Calculated properties

Calculations on Y on Al's site next to interstitial N in wurtzite AlN (P63mc) (charge +1, spin 1, about C1 symmetry, nucleus: N with 1 N at 1.25 Å, 2 Al at 1.81 to 2.30 Å and 1 Y at 2.31 Å, part of the defect and with the most spin) with HSE06 yield a ¹⁴N isotropic hyperfine coupling constant of 15.4 MHz, a ¹⁴N anisotropic hyperfine constant b (A∥ = a + 2b) of -13.1 MHz, a C_Q(¹⁴N) of -0.65 MHz, an EFG asymmetry parameter η of 0.26, an integrated spin magnetization in the atom's Voronoi volume of 0.940 electrons and a s contribution to the site's PAW-sphere spin magnetisation of 0.022 electrons.